Simulation summary

gallium nitride (P63mc), Co replacing Ga at a screw-type threading dislocation with a c-type Burgers vector, Burgers vector [0001], line along [0001], lowest core structure found, one defect per 10.4 Å of line / r2SCAN (remark: this method missed its lab check in Si) / binding energy to the dislocation (positive = attractive) for a mid-gap Fermi level, charge state 0 at the core and -1 in the bulk: 2.09 eV / defect–dislocation binding energy for q = +1, positive for attraction: 3.30 eV / defect–dislocation binding energy for q = 0, positive for attraction: 2.01 eV / defect–dislocation binding energy for q = -1, positive for attraction: 1.10 eV
gallium phosphide (F-43m), Ni_i at the P-terminated core of the Lomer dislocation, Burgers vector 1/2⟨110⟩, line along ⟨110⟩, glide plane (001), core structure: 5/7 ring, one defect per 15.4 Å of line / dielectric-dependent r²SCAN hybrid on r²SCAN geometries (remark: the same calculation in r2SCAN missed its lab check in Si; the crystal between the cell's cores is strongly sheared) / defect–dislocation binding energy for q = 0, positive for attraction: 0.60 eV